Ba7CuFe8As16O44 (Pm) by r2SCAN+U → volume 16.1 Å³ per atom
thallium iodide (TlI) (Cmcm) by HSE06+D3 → calculated band gap 2.55 eV [experiment: band gap 2.79 eV]
Zr8C3Se6 (P21/m) by DFT (r2SCAN) → net moment 0.00 μB per atom
rock-salt SrS (Fm-3m) by HSE06 with spin-orbit coupling → linear coefficient of the conduction edge's spin splitting in HSE06 0.00 eV Å, share of Rashba's pattern in the conduction edge's spins in HSE06 0.00 %, valley splitting of the valence edge in HSE06 0.000 meV, excess of the least direct gap over the band gap with spin-orbit coupling in HSE06 0.51 eV
Cu2SiSeS2 (Cc) by hybrid DFT (HSE06) → net moment 0.00 μB per atom
Be4TeSe3 (I-42m) by DFT (r2SCAN) → density 4.50 g/cm³, energy above competing phases 27 meV/atom, cohesive energy 3.92 eV/atom
barium gold selenide (Ba3Au2Se2) (P-3m1) by DFT (r2SCAN) → net moment 0.00 μB per atom
Ni2Cu10AgAu11 (P4/mmm), (001) surface, slab: large by learned potential, on a structure that it relaxed and DFT didn't → adsorption energy of OOH by a learned potential, on a structure that it relaxed and DFT didn't 4.50 eV